Simulation summary

Calculations on an O atom (bonded to 3 In and 1 Zn at 2.10 to 2.23 Å) in amorphous In-Zn-O with In:Zn = 2:1 (defect-free, quenched sample 3) with r2SCAN with semicore states (remark: such values missed their lab check; a learned potential made the glass) yield a C_Q(¹⁷O) of -2.14 MHz. With HSE06 on r2SCAN geometries, we obtain for an O atom (bonded to 3 Ga; 2.85 Å from the defect) (the higher in coupling of 2 such) at an O vacancy holding one H (charge +1; as H on metal; the missing O was bonded to 3 Ga; nearest metals Ga at 1.7 Å, Ga at 1.9 Å, Ga at 2.4 Å, Ga at 3.6 Å and Ga at 3.8 Å) in amorphous InGaZnO_x (In/Ga/Zn molar ratio 1/4/1) (remark: such values missed their lab check; a learned potential made the glass) a C_Q(¹⁷O) of 6.22 MHz. With LAK on r2SCAN geometries, we obtain for an O atom (bonded to 1 In and 2 Ga; 3.91 Å from the defect) at an O vacancy (charge +2; the missing O was bonded to 3 Ga; nearest metals Ga at 1.4 Å, Ga at 2.2 Å, Ga at 2.4 Å, Ga at 3.4 Å and Ga at 3.5 Å) in amorphous In-Ga-O with In:Ga = 1:5 (remark: such values missed their lab check; a learned potential made the glass; the structure isn't a minimum in HSE06; includes a lasting rearrangement of the glass) a C_Q(¹⁷O) of 4.66 MHz. Calculations on an O atom (bonded to 3 Ga at 1.87 to 1.91 Å) in amorphous InGaZnO_x (In/Ga/Zn molar ratio 2/3/1) (defect-free, quenched sample 5) with r2SCAN with semicore states (remark: such values missed their lab check; a learned potential made the glass) yield a C_Q(¹⁷O) of 5.82 MHz. Calculations on an O atom (bonded to 1 In and 2 Ga; 3.39 Å from the defect) at interstitial H (charge -1; as a hydroxyl; nearest metals Zn at 2.5 Å, Zn at 2.5 Å, Ga at 2.6 Å, Ga at 2.6 Å and Ga at 2.9 Å) in amorphous InGaZnO_x (In/Ga/Zn molar ratio 1/2/1) with HSE06 on r2SCAN geometries (remark: such values missed their lab check; a learned potential made the glass; metals trap two of the electrons, and in HSE06 such forms are almost never as stable as charge +1; includes a lasting rearrangement of the glass) yield a C_Q(¹⁷O) of 5.09 MHz. With LAK on r2SCAN geometries, we obtain for an O atom (bonded to 2 Ga and 1 Zn; 2.48 Å from the defect) at interstitial H (charge -1; as a hydroxyl; nearest metals Ga at 2.5 Å, Zn at 2.6 Å, Ga at 2.7 Å, Zn at 2.7 Å and Zn at 2.9 Å) in amorphous Ga-Zn-O with Ga:Zn = 2:1 (remark: such values missed their lab check; a learned potential made the glass; metals trap two of the electrons; includes a lasting rearrangement of the glass) a C_Q(¹⁷O) of 3.57 MHz. Calculations on an O atom (bonded to 3 In at 2.03 to 2.16 Å) in amorphous In-Zn-O with In:Zn = 5:1 (defect-free, quenched sample 5) with LAK on r2SCAN geometries (remark: such values missed their lab check; a learned potential made the glass) yield a C_Q(¹⁷O) of 4.10 MHz. With r2SCAN with semicore states, we obtain for an O atom (bonded to 1 In and 2 Ga at 1.83 to 2.09 Å) in amorphous In-Ga-O with In:Ga = 1:2 (defect-free, quenched sample 4) (remark: such values missed their lab check; a learned potential made the glass) a C_Q(¹⁷O) of 4.85 MHz.